PBEsol (partly with r2SCAN force constants) + T-matrix and Boltzmann transport gives gallium at the zinc position in zinc-blende ZnSe (charge +1, no free-carrier scattering) (remark: the same calculation in r2SCAN missed its lab check on dopants that give free carriers; the defect's scattering is probably a little low) a defect concentration for a 10% reduction in lattice thermal conductivity at 300 K of 2.3e+20 per cm³.